Formula, Space group, Method, Result
Cs2CuBr5, #107, r²SCAN+rVV10, electric field gradient Vzz at Cs 5.36 ×10²¹ V/m²; Cs-site field-gradient asymmetry parameter 0.01; absolute value of eQV_zz/h at the cesium nucleus 0.445 MHz; highest Cs NQR frequency 0.095 MHz; electric field gradient Vzz at Cu -13.6 ×10²¹ V/m²; Cu-site field-gradient asymmetry parameter 0.00
YScGa4, #71, r²SCAN, electric field gradient Vzz at Y 0.91 ×10²¹ V/m²; Y-site field-gradient asymmetry parameter 0.31; electric field gradient Vzz at Sc -0.42 ×10²¹ V/m²; Sc-site field-gradient asymmetry parameter 0.94; absolute value of eQV_zz/h at the scandium nucleus 2.22 MHz; highest Sc NQR frequency 0.431 MHz
Sc6Zr2N, #15, r²SCAN, electric field gradient Vzz at Zr -1.70 ×10²¹ V/m²; Zr-site field-gradient asymmetry parameter 0.96; absolute value of eQV_zz/h at the zirconium nucleus 7.25 MHz; highest Zr NQR frequency 1.93 MHz; electric field gradient Vzz at N -0.34 ×10²¹ V/m²; N-site field-gradient asymmetry parameter 0.92
BaSr2Zn2Si2, #166, r²SCAN+rVV10, electric field gradient Vzz at Si -0.53 ×10²¹ V/m²; Si-site field-gradient asymmetry parameter 0.00
LaNiCu4, #187, r²SCAN, electric field gradient Vzz at La 11.2 ×10²¹ V/m²; La-site field-gradient asymmetry parameter 0.00; absolute value of eQV_zz/h at the lanthanum nucleus 56.0 MHz; highest La NQR frequency 12.0 MHz; electric field gradient Vzz at Ni -0.73 ×10²¹ V/m²; Ni-site field-gradient asymmetry parameter 0.00
Sr4N2IF, #166, r²SCAN, electric field gradient Vzz at N 1.17 ×10²¹ V/m²; N-site field-gradient asymmetry parameter 0.00; absolute value of eQV_zz/h at the nitrogen nucleus 0.576 MHz; highest N NQR frequency 0.432 MHz; electric field gradient Vzz at I 22.2 ×10²¹ V/m²; I-site field-gradient asymmetry parameter 0.00
KMnCl3, P4/mbm, r²SCAN+U, electric field gradient Vzz at K 1.53 ×10²¹ V/m²; K-site field-gradient asymmetry parameter 0.44; absolute value of eQV_zz/h at the potassium nucleus 2.23 MHz; highest K NQR frequency 1.15 MHz; electric field gradient Vzz at Mn 1.01 ×10²¹ V/m²; Mn-site field-gradient asymmetry parameter 0.00
BaBi2Nb2O9, #36, r²SCAN, electric field gradient Vzz at Ba -1.04 ×10²¹ V/m²; Ba-site field-gradient asymmetry parameter 0.86; absolute value of eQV_zz/h at the barium nucleus 5.92 MHz; highest Ba NQR frequency 3.31 MHz; electric field gradient Vzz at Bi -55.3 ×10²¹ V/m²; Bi-site field-gradient asymmetry parameter 0.37
RbMgAlH6, #74, r²SCAN, electric field gradient Vzz at Rb 0.74 ×10²¹ V/m²; Rb-site field-gradient asymmetry parameter 0.36; absolute value of eQV_zz/h at the rubidium nucleus 2.40 MHz; highest Rb NQR frequency 1.22 MHz; electric field gradient Vzz at Mg -1.10 ×10²¹ V/m²; Mg-site field-gradient asymmetry parameter 0.41
Mg10In6Ga, P-31m, r²SCAN, electric field gradient Vzz at In -7.80 ×10²¹ V/m²; In-site field-gradient asymmetry parameter 0.95; absolute value of eQV_zz/h at the indium nucleus 146 MHz; highest In NQR frequency 22.4 MHz; electric field gradient Vzz at Ga -3.57 ×10²¹ V/m²; Ga-site field-gradient asymmetry parameter 0.00
SrLaMnWO6, #82, r²SCAN+U, electric field gradient Vzz at W 3.11 ×10²¹ V/m²; W-site field-gradient asymmetry parameter 0.00
Rh2Pt6Sn, #136, r²SCAN, electric field gradient Vzz at Rh 1.03 ×10²¹ V/m²; Rh-site field-gradient asymmetry parameter 0.20; electric field gradient Vzz at Sn 3.93 ×10²¹ V/m²; Sn-site field-gradient asymmetry parameter 0.54